Q: What does transition-state theory on optB88-vdW//r2SCAN+rVV10 give for the reaction C2F3O2* + H2 → CF3COOH + H* at a full inhibitor layer of CF3COOH (bound by CF3COOH → C2O2F3* + ½ H2; 5.6 per nm²) on bare TiN(100) (1.78 nm² cell, gas at 10 Pa) (remark: r2SCAN+rVV10 missed its lab check on layers' densities and losses; a higher saddle may lie on the way; the loss may only thin the layer)?
A: The log10 of the net rate per site in s⁻¹ at 150 °C, ignoring competing reactions is -26.5, the log10 of the net rate per site in s⁻¹ at 250 °C, ignoring competing reactions is -19.7, the log10 of the net rate per site in s⁻¹ at 350 °C, ignoring competing reactions is -15.2 and the log10 of the net rate per site in s⁻¹ at 450 °C, ignoring competing reactions is -11.9.

Task: estimate the transition-state theory on optB88-vdW//r2SCAN+rVV10 result for the reaction [C8H17S]* + Ru(tmm)(CO)3 → [C8H17S]Ru(tmm)(CO)2* + CO (Ru(tmm)(CO)3 = tricarbonyl(trimethylenemethane)ruthenium) at a full inhibitor layer of 1-octanethiol (bound by OctSH → C8H17S* + ½ H2; 5.7 per nm²), less one molecule per cell, on bare Ru(0001) (1.57 nm² cell, gas at 10 Pa) (remark: not checked against measurements; from a constrained structure, not a true saddle; the reference layer relaxed to a lower form; the top may be a constrained point on the way into the layer; with estimated vibrations).
Answer: log10 of the net rate per site in s⁻¹ at 150 °C, ignoring competing reactions -13.1, log10 of the net rate per site in s⁻¹ at 250 °C, ignoring competing reactions -10.9 and log10 of the net rate per site in s⁻¹ at 350 °C, ignoring competing reactions -9.4

Task: estimate the r2SCAN+rVV10 result for (cyclopentadienyl)tris(dimethylamido)hafnium adsorbed on (110)-oriented Mo with a (2×1) superstructure of O in threefold hollows (one O per two surface Mo atoms) (1.12 nm² supercell) (remark: crowded by its periodic images).
Answer: minimum interatomic distance between Hf of the adsorbed molecule and O of the substrate surface 2.19 Å, minimum interatomic distance between N of the adsorbed molecule and Mo of the substrate surface 2.33 Å, minimum interatomic distance between Hf of the adsorbed molecule and Mo of the substrate surface 3.33 Å, maximum Hf-N bond elongation upon adsorption 12 % and net Bader charge of the adsorbed molecule 0.27 e

Q: What does transition-state theory on rev-vdW-DF2//r2SCAN+rVV10 give for MoO2Cl2 adsorbed on a full inhibitor layer of (dimethylamino)trimethylsilane (bound by SiMe3(NMe2) + F* → C2H6N* + SiC3H9F; 2.5 per nm²) on amorphous HfO2 bearing 6.7 fluorine atoms per square nanometer (1.19 nm² supercell) (remark: not checked against measurements; one patch of a glass that a learned potential made; the slab has a lower form; with estimated vibrations)?
A: The activation energy of non-dissociative desorption at 400 °C (Arrhenius) is 0.92 eV, the log10 of the first-order rate constant for molecular desorption in s⁻¹ at 250 °C is 9.1, the log10 of the first-order rate constant for molecular desorption in s⁻¹ at 400 °C is 11.1 and the log10 of the first-order rate constant for molecular desorption in s⁻¹ at 550 °C is 12.4.